{"compound": "Ru atom occupying an Ta site in amorphous Cu50Ta50", "system": "averaged over the different sites", "method": "RPBE on r2SCAN geometries", "remark": "not checked against measurements; a learned potential made the glass; only 2 sites gave a value", "substitution energy relative to bulk Ru and bulk Ta [eV]": -0.47}
{"compound": "CHCHCHCHC adsorbed on IrAl(110) exposing both Al and Ir atoms", "method": "RPBE//rev-vdW-DF2", "remark": "the same calculation in rev-vdW-DF2 missed its lab check", "formation energy (reference species: CH4(g), H2(g)) [eV]": 7.67}
{"compound": "tetragonal WSi2", "space_group": "I4/mmm", "system": "free-standing wire, 0.57 nm across and running along [100],, 6 atoms/cell, cell formula W2Si4, 300 K, I ∥ wire axis", "method": "RPBE on rescaled r2SCAN geometries", "remark": "not checked against measurements; partly reconstructed from the ideal cut; very sensitive to the Fermi level", "ballistic conductance Gb [G₀]": 1.18, "conductance per unit cross-section in the ballistic limit [×10¹⁵ S/m²]": 0.358, "ballistic conductance per area normalized to the bulk value": 2.74, "conductivity ratio σ/σ_bulk assuming equal, constant relaxation times": 1.55}
{"compound": "yttrium and tantalum co-doped Hf0.5Zr0.5O2, antipolar orthorhombic phase (Pbca), at 12.5% and 12.5% of cation sites, respectively", "system": "fully relaxed, single Hf12Zr12Y4Ta4O64 SQS", "method": "r2SCAN+rVV10", "remark": "not checked against measurements", "E − E_Pca2_1 [meV per formula unit]": -14.7}
{"compound": "scandium-doped Hf0.5Zr0.5O2, monoclinic P21/c polymorph, 12.5% cation-site substitution, 3.12% of O sites vacant as compensation", "system": "film constrained in plane to the (001) net of the polar phase, biaxially strained by -2%, own lowest-energy orientation, alloy modeled by one Hf14Zr14Sc4O62 SQS", "method": "r2SCAN+rVV10", "density [g/cc]": 7.655, "effective polar phonon frequency ω_eff [cm⁻¹]": 369}
{"compound": "Si (Fd-3m) with Al on 1.56% of the Si sites (7.7×10²⁰ cm⁻³)", "system": "periodic array of neutral dopants, at the undoped r2SCAN lattice, no spin-orbit coupling", "method": "LAK on r2SCAN geometries", "remark": "not checked against measurements", "v_doped/v_undoped (band velocity at the Fermi surface, supercell folding corrected)": 0.97, "spectral weight retained by the unfolded band at EF [%]": 85, "Al character of the band at the Fermi surface [%]": 4.7, "contribution of the replaced host atom to the band at the Fermi surface before doping [%]": 1.6}
{"compound": "unsupported 8-cation-layer (101) slab cleaved from ferroelectric o-HfO2 (Pca21)", "system": "Ps along c, 1 × (NH2⁻ on the + face, H⁺ on the − face) adsorbed per cell of area 36 Å²", "method": "HSE06 on r2SCAN+rVV10 geometries", "remark": "not checked against measurements; sensitive to the arrangement of H; the k-mesh can miss a band edge", "bulk-referenced electron affinity (positive polarization face) [eV]": 1.16, "bulk-referenced electron affinity (negative polarization face) [eV]": 0.72}
{"compound": "amorphous SiO2 with 4.1 OH per nm²", "system": "reaction [C2H3O2]* + WF6 → F* + [C2H3O2]WF5 at a full inhibitor layer of acetic acid (bound by AcOH + OH* → C2H3O2* + H2O; 3.4 per nm²), less one molecule per cell,, 1.45 nm² cell, gas at 10 Pa", "method": "transition-state theory on ωB97M-V//r2SCAN+rVV10", "remark": "not checked against measurements; an unconfirmed saddle; one patch of a glass that a learned potential made; the slab has a lower form; with estimated vibrations", "log10 of the net rate per site in s⁻¹ at 250 °C, ignoring competing reactions": -5.7, "log10 of the net rate per site in s⁻¹ at 400 °C, ignoring competing reactions": -4.9, "log10 of the net rate per site in s⁻¹ at 550 °C, ignoring competing reactions": -4.3}
{"compound": "a-InGaZnO (In:Ga:Zn = 2:3:1)", "system": "Ga atom (bonded to 5 O at 1.85 to 1.97 Å), melt-quench model no. 2, without defects", "method": "r2SCAN with semicore states", "remark": "such values missed their lab check; a learned potential made the glass; the sign means little, as η is near 1", "gallium-71 quadrupolar coupling C_Q [MHz]": 9.8}
{"compound": "Sn-doped t-ZrO2 (P42/nmc, 18.8% Sn on cation sites)", "system": "fully relaxed, single Zr26Sn6O64 SQS", "method": "HSE06 on r2SCAN+rVV10 geometries", "remark": "not checked against measurements", "computed band gap (counting any defect levels) [eV]": 5.4}
{"compound": "monoclinic (P21/c) Hf0.5Zr0.5O2 with Gd on 6.25% of the cation sites and F on 3.12% of the anion sites", "system": "stress-free, one quasi-random Hf15Zr15Gd2O62F2 cell", "method": "r2SCAN+rVV10", "remark": "not checked against measurements", "tr(ε∞)/3": 4.64}
{"compound": "gas-phase DEA channel SiF3(O2CH) + e⁻ → SiF2(O2CH)⁻ (rearranged) + F", "method": "CCSD(T)//ωB97X-D3(BJ)", "remark": "not checked against measurements", "thermochemical reaction threshold ΔE(0 K) [eV]": 4.38}
{"compound": "unmodified ruthenium (0001)", "system": "ordered monolayer of the thiol C7H8S (R-SH → RS* + ½ H2, R = benzyl), molecules packed at 4.54 per nm², 2 to a cell", "method": "rev-vdW-DF2", "remark": "not checked against measurements", "monolayer formation energy per molecule from the uncoated substrate and the vapor (negative values favorable) [eV]": -2.45, "grafting energy per unit area from the vapour onto the ungrafted surface (negative = favourable) [eV/nm²]": -11.1, "work function Φ of the uncoated substrate [eV]": 5.33}
{"compound": "reaction C2H5* → CH3CH* + H* on Si-terminated ZrSi2(021) (axes c < a < b)", "method": "r2SCAN+rVV10//rev-vdW-DF2", "remark": "the same calculation in rev-vdW-DF2 missed its lab check", "transition-state energy relative to the adsorbed reactant [eV]": 1.14}
{"compound": "C", "space_group": "P63/mmc", "system": "graphitic structure, in tension along [2-1-10], other stresses relaxed", "method": "optB88-vdW", "true tensile stress at 1% strain [GPa]": 9.89, "true tensile stress at 2.5% strain [GPa]": 23.7, "true tensile stress at 5% strain [GPa]": 44.3, "true tensile stress at 7.5% strain [GPa]": 61.6, "true tensile stress at 10% strain [GPa]": 76.2, "true tensile stress at 12.5% strain [GPa]": 88.0}
{"compound": "(H2)_i in a-InZnO (In:Zn = 1:2)", "system": "mean over sites beside voids", "method": "HISS + transition-state theory with r2SCAN prefactors", "remark": "a learned potential made the glass; not checked against measurements", "log10 of the lowest-barrier hop rate per second, H2 → H on metal + hydroxyl, charge 0, 100 °C": 6.3, "log10 of the lowest-barrier hop rate per second, H2 → H on metal + hydroxyl, charge 0, 250 °C": 7.9, "log10 of the lowest-barrier hop rate per second, H2 → H on metal + hydroxyl, charge 0, 400 °C": 8.8}
{"compound": "β-Si3N4(0001) with 6.0 NH2 and 6.0 NH per nm²", "system": "C atom (in CO; bonded to O, and to N and Si of the surface) of reacted CO (turned into CH2NO (with NH2 from the slab, on Si)), coverage 0.67 per nm²", "method": "PBEsol ΔSCF on r2SCAN+rVV10 geometries", "remark": "not checked against measurements; other products may be lower; less sure, as electrons probably drifted into a level that the hole pulls down", "C 1s CLS vs. O-bonded C in gas-phase CO [eV]": -5.60}
{"compound": "bare C54-TiSi2(001) vs. a-SiO2 (4.1 OH/nm²)", "system": "initial uptake of bis(acetylacetonato)dicarbonylruthenium with no inhibitor, 10 Pa precursor partial pressure", "method": "transition-state theory on optB88-vdW//r2SCAN+rVV10 (no better than guessing on published processes)", "remark": "r2SCAN+rVV10 missed its lab check on sticking probabilities; first steps on ideal surfaces, not a film's selectivity; one patch of a glass that a learned potential made; the limits are for a further step that takes 1 s or no time; the slab has a lower form; this approach missed its lab check on selectivity; uptake on SiO2 is rough; uptake on TiSi2(001) may be too high", "lower limit of lg(r_TiSi2(001)/r_SiO2) at 150 °C": 0.0, "upper limit of log10 of the uptake rate on TiSi2(001) over that on SiO2 at 150 °C": 7.6}
{"compound": "reaction of HF(aq) with the low-k SiOCH model cluster Si(OH)3-CH3 that cleaves the Si–C bond", "system": "3 further explicit waters, etchant at 1 mol/L, a second alternative to the lowest path found, dissociative path", "method": "r2SCAN-D4/SMD//B3LYP-D4", "remark": "this method missed its lab check; rough, as a constrained structure stands in for a saddle", "Gibbs free energy barrier at 25 °C (largest rise from the reactants or any preceding minimum) [kJ mol⁻¹]": 159.9}
{"compound": "an isolated pair of neutral Cr and Co atoms", "system": "lowest electronic state found, the interaction energy over the bare nuclei's repulsion", "method": "scalar-relativistic r2SCAN", "remark": "not checked against measurements; r2SCAN's free Co atom has a configuration that isn't the lowest in CCSD(T)", "φ(r = 0.8 Å)": 0.0145, "φ(r = 0.9 Å)": 0.00948, "φ(r = 1 Å)": 0.00605, "φ(r = 1.1 Å)": 0.00374, "φ(r = 1.2 Å)": 0.00223, "φ(r = 1.3 Å)": 0.00131}
{"compound": "amorphous In-Ga-Zn oxide (In:Ga:Zn = 2:2:1)", "system": "O atom (bonded to 2 In and 1 Ga; 2.75 Å from the defect) at interstitial H (charge -1; as H on metal; nearest metals In at 1.9 Å, In at 1.9 Å, Zn at 3.0 Å, Ga at 3.3 Å and In at 3.4 Å)", "method": "r2SCAN meta-GGA", "remark": "not checked against measurements; a learned potential made the glass; usually not the lowest form at this charge; without the cell's charged background, about 0.2 eV higher per unit of positive charge; with the core hole its sign may differ", "initial-state oxygen 1s core-electron binding energy minus its mean value in the film without defects [eV]": 0.13, "initial-state O 1s core-level binding energy shift relative to the same atom in the defect-free structure [eV]": -0.15}
{"compound": "cyclo[CH2CH2CH2CH2CH] adsorbed on Al-terminated γ-TiAl(110)", "method": "rev-vdW-DF2", "d_min(C–Al), adsorbate C to surface Al [Å]": 2.04, "max. C-C bond length (adsorbate) [Å]": 1.55}
{"compound": "Mn solute atom at the [1-10]-axis Σ11 symmetric tilt CSL boundary on the (113) plane of fcc Cu", "system": "one Cu atom replaced by solute per 0.85 nm² of GB, 2.2 Å from the boundary plane", "method": "r2SCAN meta-GGA", "remark": "this method missed its lab check", "E_seg relative to a substitutional site in bulk Cu (negative if bound) [eV]": -0.02}
{"compound": "the aqueous cleavage of the Ge-Si bond of Ge(OSiH3)3-SiH3 (a cluster model of SiGe under its native oxide) by HF", "system": "3 further explicit waters, etchant at 1 mol/L, direct path with no adduct", "method": "ωB97M-V/SMD//B3LYP-D4", "remark": "this method missed its lab check; ωB97M-V's barriers for Ge and SiGe are far above those from measured etch rates", "gas-phase electronic component of the free-energy barrier at 25 °C [kJ mol⁻¹]": 135.0, "implicit solvation contribution to the free energy barrier at 25 °C [kJ mol⁻¹]": 10.7, "zero-point energy contribution to the Gibbs free energy of activation at 25 °C [kJ mol⁻¹]": -2.9, "thermal enthalpy term in the activation free energy at 25 °C [kJ mol⁻¹]": -0.4, "−TΔ‡S (25 °C) [kJ mol⁻¹]": 53.8}